- cubic boron arsenide (F-43m, #216), Ti_i center: HSE nearest-neighbour Ti–B distance, charge state +2 2.13 Å, nearest-neighbour Ti–B distance, charge state 0 2.05 Å, nearest-neighbour Ti–B distance, charge state -1 2.06 Å